Simulation summary

Calculations on the gas-phase protolysis Nb(OH)3F2 + H2O → Nb(OH)4F + HF with ωB97X-D3(BJ) yield an interatomic distance R(Nb-O) of the newly created bond in the first product of 1.90 Å, a Mayer bond order of the first product's new niobium–oxygen bond of 1.01, a q$_{Hirshfeld}$(Nb) in product 1 of 1.04 e, a r_H–F (new bond in product 2) of 0.93 Å and a BO_Mayer(H–F) of the new bond in product 2 of 0.97.
With ωB97X-D3(BJ), we obtain for the isolated-molecule (gas-phase) reaction Nb(N(CH$_{3}$)$_{2}$)5 + CH$_{3}$OH → Nb(N(CH$_{3}$)$_{2}$)4(CH$_{3}$O) + HN(CH$_{3}$)$_{2}$ an interatomic distance R(Nb-O) of the newly created bond in the first product of 1.97 Å, a Mayer bond order of the first product's new niobium–oxygen bond of 0.94, a q$_{Hirshfeld}$(Nb) in product 1 of 0.88 e, a r_H–N (new bond in product 2) of 1.01 Å and a BO_Mayer(H–N) of the new bond in product 2 of 0.98.